Simulation summary

Crystal & System & Method & Remark & Areal density of contacts from the film's Zr to the electrode's Al [per nm²] & Shortest length of contacts from the film's Zr to the electrode's Al [Å] & Mean length of contacts from the film's Zr to the electrode's Al [Å] \\
\hline
short-circuited RuAl(110)/Hf0.5Zr0.5O2(001)/RuAl(110) capacitor with a ferroelectric Pca2_1 film & 8 cation planes thick, ordered alloy, CsCl-type RuAl strained to fit the film, abrupt single-domain model, polarization counted from cubic fluorite, with 1/2 O added and 1/2 H added for each outermost cation at its top interface, polarized toward the top interface, at the interface that the polarization points toward & r2SCAN+rVV10 & not checked against measurements & 5.0 & 3.08 & 3.12 \\